DFT results

Q: What does r2SCAN+rVV10 give for Ge/Sn co-substituted Pca2₁ ZrO2 (Ge on 6.25% of cation sites, Sn on 6.25% of cation sites) (fully relaxed, single Zr28Ge2Sn2O64 SQS)?
A: The Z*(Ge), mean is 4.46 e, the Z*(Zr), mean is 5.35 e, the Z*(Sn), mean is 4.53 e and the Z*(O), mean is -2.62 e.